HSE predicts that a K-for-Zr substitution in ordered Hf0.5Zr0.5O2 (space group P-1) (atomically ordered alloy) has a nearest-neighbor K-O distance (charge state +1) of 2.30 Å, a displacement of K from the lattice site in charge state +1 of 0.35 Å, a nearest-neighbor K-O distance (charge state 0) of 2.30 Å, a displacement of K from the lattice site in charge state 0 of 0.23 Å, a nearest-neighbor K-O distance (charge state -1) of 2.33 Å and a displacement of K from the lattice site in charge state -1 of 0.20 Å.
DD-RSH-CAM predicts that interstitial K in Pb2ZrTiO6 (space group R3m) (remark: this charge state isn't settled) has a nearest-neighbor K-O distance (charge state +1) of 2.37 Å, a nearest-neighbor K-O distance (charge state 0) of 2.39 Å and a nearest-neighbor K-O distance (charge state -3) of 2.52 Å.
DD-RSH-CAM gives a K-for-Ti substitution in tetragonal PTO (space group P4mm) (remark: this charge state isn't settled) a nearest-neighbor K-O distance (charge state -1) of 2.38 Å, a displacement of K from the lattice site in charge state -1 of 0.34 Å, a nearest-neighbor K-O distance (charge state -3) of 2.31 Å and a displacement of K from the lattice site in charge state -3 of 0.27 Å.
r²SCAN gives a K interstitial in bixbyite dysprosia (remark: this charge state isn't settled) a nearest-neighbor K-O distance (charge state 0) of 2.43 Å.
r²SCAN gives K on Ga's site in alpha-Ga2O3 (space group R-3c) (remark: this charge state isn't settled) a nearest-neighbor K-O distance (charge state +3) of 2.31 Å, a displacement of K from the lattice site in charge state +3 of 1.00 Å, a nearest-neighbor K-O distance (charge state +2) of 2.17 Å, a displacement of K from the lattice site in charge state +2 of 0.58 Å, a nearest-neighbor K-O distance (charge state -1) of 2.20 Å and a displacement of K from the lattice site in charge state -1 of 0.49 Å.
DD-RSH-CAM predicts that a K-for-Mg substitution in ordered Mg0.5Zn0.5O (space group Pmc21) (atomically ordered alloy) has a nearest-neighbor K-O distance (charge state +1) of 2.38 Å, a displacement of K from the lattice site in charge state +1 of 0.15 Å, a nearest-neighbor K-O distance (charge state 0) of 2.38 Å, a displacement of K from the lattice site in charge state 0 of 0.17 Å, a nearest-neighbor K-O distance (charge state -1) of 2.40 Å and a displacement of K from the lattice site in charge state -1 of 0.15 Å.
DD-RSH-CAM gives a K-for-Sc substitution in cubic scandia (at the 8a Wyckoff position with 6 O nearest neighbours, average distance 2.12 Å) a nearest-neighbor K-O distance (charge state +2) of 2.43 Å, a displacement of K from the lattice site in charge state +2 of 0.02 Å, a nearest-neighbor K-O distance (charge state +1) of 2.45 Å, a displacement of K from the lattice site in charge state +1 of 0.02 Å, a nearest-neighbor K-O distance (charge state 0) of 2.44 Å and a displacement of K from the lattice site in charge state 0 of 0.03 Å.